DFT results

LAK on r2SCAN geometries predicts that an O atom (bonded to 2 In and 1 Ga at 1.85 to 2.10 Å) in amorphous InGaZnO4 (a-InGaZnO4) (defect-free, quenched sample 2) (remark: such values missed their lab check; a learned potential made the glass) has a ¹⁷O NMR quadrupolar coupling parameter C_Q of 5.07 MHz.